Computed values

rhodium zinc germanide (Rh2ZnGe) (Fm-3m), V_Ge (q = 0) defect, 32 atoms per supercell by OFR2 -> density of states within about 0.4 eV of the Fermi energy 0.267 states/eV per atom
IrCoPbO6 (P312), neutral Cu interstitial, 27-atom cell by HSE (remark: doubtful: the cells may be in different spin or electronic states, so their differences needn't come from the stated change) -> density of states within about 0.4 eV of the Fermi energy 0.106 states/eV per atom
Hf2FeIr2CuGa2 (P-4m2) by GGA-PBEsol -> density of states within about 0.4 eV of the Fermi energy 0.483 states/eV per atom, spin polarisation near the Fermi level 21.45 %, largest local magnetic moment (spin contribution) 0.466 μ_B
Hf-Sn compound Hf5Sn3 (P63/mcm) by BEEF-vdW -> density of states within about 0.4 eV of the Fermi energy 0.647 states/eV per atom
Mn-Fe-Pd-Ni compound Mn2Fe3Pd3Ni2 (P4mm), Pt_Ni defect (next to 4 Fe, 4 Mn and 4 Ni), doped with 25% platinum by GGA-PBEsol (remark: not the ground state) -> density of states within about 0.4 eV of the Fermi energy 0.891 states/eV per atom, spin polarisation near the Fermi level -40.79 %, net spin magnetisation per cell 36.43 μ_B, largest local magnetic moment (spin contribution) 3.714 μ_B
SrMg4Y3 (P4/mmm) by WC -> density of states within about 0.4 eV of the Fermi energy 1.031 states/eV per atom
La2Rh4GaAs3 (C222) by AM05 -> density of states within about 0.4 eV of the Fermi energy 0.666 states/eV per atom
lanthanum silver copper germanide (LaAgCuGe2) (I-4m2), La_i (q = 0) defect, 25 atoms per supercell by r²SCAN+SOC -> density of states within about 0.4 eV of the Fermi energy 0.299 states/eV per atom
Y3Fe4Si4 (I-43m), neutral Xe interstitial, 33-atom cell by r²SCAN+rVV10 -> density of states within about 0.4 eV of the Fermi energy 0.634 states/eV per atom
Hf6CN5 (R-3) by GGA-PBEsol -> density of states within about 0.4 eV of the Fermi energy 0.232 states/eV per atom
Sc-Pt-Zn compound ScPt2Zn3 (P6/mmm) by HSE -> density of states within about 0.4 eV of the Fermi energy 0.407 states/eV per atom
Cu3AsS4 (P-43m), Al_As defect, substitution level 1/4 by GGA-PBEsol -> density of states within about 0.4 eV of the Fermi energy 0.438 states/eV per atom